At the PW91 level, tetragonal ordered PdPtSi₀.₅Ge₁.₅ [I4mm] (remark: doubtful: it includes the strain energy of another functional's geometry) shows an energy of mixing from Pd4SiGe3 and Pt4SiGe3 in the I4mm structure of 3.501 meV/atom.